Calculated properties

Ba3Ti2O7 member of the Ruddlesden-Popper homologous series, (001) film at +2% biaxial strain, space group Fmm2, the ideal Ruddlesden-Popper cell's axes a ≤ b by r²SCAN+rVV10 (remark: this method missed its lab check; r2SCAN+rVV10 missed a lab check of how strain shifts anatase's soft mode) => soft-mode frequency ωs in the a direction 154 1/cm, frequency of the soft mode polarized along b 154 1/cm, frequency of the soft mode polarized along c 183 1/cm, soft-mode fraction of the ionic dielectric tensor component ε_ion,aa 0.29, relative contribution of the soft mode to the lattice dielectric constant along b 0.29, relative contribution of the soft mode to the lattice dielectric constant along c 0.32